Simulation summary

formula	space group	system	method	holes' deformation potential [eV]
cubic gold tantalum telluride (Au3TaTe4)	P-43m	temperature: 300, bands: hse06, carriers: holes, doping: 19	strained cells' levels (r2SCAN, without spin-orbit coupling)	1.6
rhombohedral NaBiTeSe	R-3m	-	strained cells' levels (r2SCAN, without spin-orbit coupling)	1.5
LiZr2RhIrCuSn2	R3m	-	strained cells' levels (r2SCAN, without spin-orbit coupling)	1.3
orthorhombic ordered SnAs1.5P0.5	Imm2	temperature: 900, bands: hse06, carriers: holes, doping: 19	strained cells' levels (r2SCAN, without spin-orbit coupling)	1.2
rhombohedral cesium yttrium telluride (CsYTe2)	R-3m	temperature: 900, bands: hse06, carriers: holes, doping: 19	strained cells' levels (r2SCAN, without spin-orbit coupling)	2.7
rhombohedral GeS	R-3m	temperature: 300, bands: hse06, carriers: holes, doping: 19	strained cells' levels (r2SCAN, without spin-orbit coupling)	5.4
hexagonal rubidium lithium antimonide (Rb2LiSb)	P6_3/mmc	temperature: 600, bands: hse06, carriers: holes, doping: 19	strained cells' levels (r2SCAN, without spin-orbit coupling)	1.2
hexagonal silver scandium telluride (AgScTe2)	P6_3mc	temperature: 900, bands: hse06, carriers: holes, doping: 19	strained cells' levels (r2SCAN, without spin-orbit coupling)	2.3
cubic scandium gold antimonide (Sc3Au3Sb4)	I-43d	temperature: 600, bands: hse06, carriers: holes, doping: 19	strained cells' levels (r2SCAN, without spin-orbit coupling)	0.6
hexagonal GeSb2Te4	R-3m	temperature: 600, bands: hse06, carriers: holes, doping: 19	strained cells' levels (r2SCAN, without spin-orbit coupling)	5.9
rhombohedral GeSe	-	temperature: 300, bands: hse06, carriers: holes, doping: 19	strained cells' levels (r2SCAN, without spin-orbit coupling)	4.4
triclinic sodium nickel oxide (Na2Ni3O7)	P-1	temperature: 600, bands: hse06, carriers: holes, doping: 19	strained cells' levels (r2SCAN, without spin-orbit coupling)	1.8
AgCuZn2Au2Si2Te8	P1	-	strained cells' levels (r2SCAN, without spin-orbit coupling)	2.5
hexagonal lead telluride (PbTe)	P6_3/mmc	temperature: 300, bands: hse06, carriers: holes, doping: 19	strained cells' levels (r2SCAN, without spin-orbit coupling)	3.8
tetragonal magnesium tin telluride (MgSn4Te5)	I4/m	temperature: 600, bands: hse06, carriers: holes, doping: 19	strained cells' levels (r2SCAN, without spin-orbit coupling)	3.0
monoclinic sodium indium gallium germanide (Na2InGaGe4)	Cc	temperature: 600, bands: hse06, carriers: holes, doping: 19	strained cells' levels (r2SCAN, without spin-orbit coupling)	2.4
rhombohedral Au6Sn7Si3P12	R3	temperature: 600, bands: hse06, carriers: holes, doping: 19	strained cells' levels (r2SCAN, without spin-orbit coupling)	3.7
orthorhombic lanthanum yttrium aluminum telluride (La2YAlTe6)	Cmc2_1	temperature: 900, bands: hse06, carriers: holes, doping: 19	strained cells' levels (r2SCAN, without spin-orbit coupling)	2.2
sulvanite Cu3TaTe4	-	temperature: 600, bands: hse06, carriers: holes, doping: 19	strained cells' levels (r2SCAN, without spin-orbit coupling)	0.9
antiperovskite K3AuO	-	temperature: 900, bands: hse06, carriers: holes, doping: 19	strained cells' levels (r2SCAN, without spin-orbit coupling)	2.1
Na2SrCaHg2Bi2	I-42d	temperature: 300, bands: hse06, carriers: holes, doping: 19	strained cells' levels (r2SCAN, without spin-orbit coupling)	1.5
ZrI2	P63/mmc	temperature: 900, bands: hse06, carriers: holes, doping: 19	strained cells' levels (r2SCAN, without spin-orbit coupling)	0.5
trigonal lutetium copper zinc arsenide (LuCuZnAs2)	P3m1	temperature: 900, bands: hse06, carriers: holes, doping: 19	strained cells' levels (r2SCAN, without spin-orbit coupling)	2.2
chalcopyrite AgInTe2	-	-	strained cells' levels (r2SCAN, without spin-orbit coupling)	2.8